First-principles data

At the r2SCAN meta-GGA level, Cu7Ga in Fm-3m shows a spectral width of the hyperbolic region of 0.00 eV, a chroma of 14, a CIE 1976 lightness (L*) of 85, a red–green coordinate a* of 2, a b* of 13 and a minimum plasma energy over polarizations of 7.77 eV.
At the r2SCAN meta-GGA level, Sc3Ir2Cu in Cmmm shows a spectral width of the hyperbolic region of 0.00 eV, a chroma of 12, a CIE 1976 lightness (L*) of 75, a red–green coordinate a* of 5, a b* of 11 and a minimum plasma energy over polarizations of 4.36 eV.
According to r2SCAN meta-GGA, ScNiBC in P4/nmm has a spectral width of the hyperbolic region of 0.00 eV, a chroma of 2, a CIE 1976 lightness (L*) of 75, a red–green coordinate a* of 0.00, a b* of 2 and a minimum plasma energy over polarizations of 2.59 eV.
According to r2SCAN meta-GGA, Na2ZnIn3 in Cm has a spectral width of the hyperbolic region of 0.00 eV, a chroma of 7, a CIE 1976 lightness (L*) of 81.5, a red–green coordinate a* of 0.00, a b* of -7 and a minimum plasma energy over polarizations of 3.95 eV.
At the r2SCAN meta-GGA level, L10 NiPt in P4/mmm shows a spectral width of the hyperbolic region of 0.00 eV, a chroma of 3, a CIE 1976 lightness (L*) of 86, a red–green coordinate a* of 1, a b* of 3 and a minimum plasma energy over polarizations of 6.91 eV.
At the r2SCAN meta-GGA level, Ta5V in Cmmm shows a spectral width of the hyperbolic region of 0.00 eV, a chroma of 2, a CIE 1976 lightness (L*) of 74.2, a red–green coordinate a* of 2, a b* of 0.0 and a minimum plasma energy over polarizations of 4.93 eV.
According to r2SCAN meta-GGA, HfTi5C4 in Cm has a spectral width of the hyperbolic region of 0.00 eV, a chroma of 3, a CIE 1976 lightness (L*) of 72, a red–green coordinate a* of 2, a b* of 3 and a minimum plasma energy over polarizations of 2.70 eV.
According to r2SCAN meta-GGA, Co3Al2Si in P4/mmm has a spectral width of the hyperbolic region of 0.00 eV, a chroma of 2, a CIE 1976 lightness (L*) of 70, a red–green coordinate a* of -1, a b* of 0.0 and a minimum plasma energy over polarizations of 4.61 eV.
According to r2SCAN meta-GGA, Nb6RhAu in Pm-3 has a spectral width of the hyperbolic region of 0.00 eV, a chroma of 1.5, a CIE 1976 lightness (L*) of 85, a red–green coordinate a* of -1, a b* of -1 and a minimum plasma energy over polarizations of 2.96 eV.
At the r2SCAN meta-GGA level, Ho5NiPb3 in P63/mcm shows a spectral width of the hyperbolic region of 0.00 eV, a chroma of 6, a CIE 1976 lightness (L*) of 74, a red–green coordinate a* of 4, a b* of -5 and a minimum plasma energy over polarizations of 1.77 eV.
According to r2SCAN meta-GGA, Lu11Sn10 in I4/mmm has a spectral width of the hyperbolic region of 0.00 eV, a chroma of 1, a CIE 1976 lightness (L*) of 77, a red–green coordinate a* of -1, a b* of 1 and a minimum plasma energy over polarizations of 1.52 eV.
At the r2SCAN meta-GGA level, Fe4Al3Si in I4/mmm shows a spectral width of the hyperbolic region of 0.00 eV, a chroma of 7, a CIE 1976 lightness (L*) of 74, a red–green coordinate a* of 1, a b* of 7 and a minimum plasma energy over polarizations of 3.96 eV.
According to r2SCAN+rVV10, Nb4GaC3 in P63/mmc has a spectral width of the hyperbolic region of 0.00 eV, a chroma of 2, a CIE 1976 lightness (L*) of 81.4, a red–green coordinate a* of 1, a b* of 2 and a minimum plasma energy over polarizations of 2.73 eV.
At the r2SCAN meta-GGA level, MgCu4Sn-type NdMgNi4 shows a spectral width of the hyperbolic region of 0.00 eV, a chroma of 9, a CIE 1976 lightness (L*) of 80, a red–green coordinate a* of 3, a b* of 9 and a minimum plasma energy over polarizations of 3.34 eV.
According to r2SCAN meta-GGA, Ta2NiAs in P21/m has a spectral width of the hyperbolic region of 0.00 eV, a chroma of 3, a CIE 1976 lightness (L*) of 75.7, a red–green coordinate a* of 3, a b* of 2 and a minimum plasma energy over polarizations of 2.83 eV.
According to r2SCAN meta-GGA, TiTaMo in C2/m has a spectral width of the hyperbolic region of 0.00 eV, a chroma of 3, a CIE 1976 lightness (L*) of 79, a red–green coordinate a* of 2, a b* of 3 and a minimum plasma energy over polarizations of 3.79 eV.